DFT results

Task: estimate the LC-ωPBE + transition-state theory with a kT/h prefactor result for a Si dangling bond (back-bonded to two Ge and one O) near the HfO2/SiO2/Si0.75Ge0.25(001) interface with Si0.75Ge0.25 strained to Si (0.4 Å into the Si0.75Ge0.25 from interface 4, the lower (001) face of Si0.75Ge0.25 against SiO2, total charge 0, reaction: Si• + H2 → Si-H + H) (remark: one path at one site in one model; the released atom ends up bonded, not free; the same calculation in HSE06 missed its lab check).
Answer: log10 of the zero-point-corrected forward rate per second (at 125 °C) 2.6 and log10 of the zero-point-corrected forward rate per second (at 400 °C) 7.0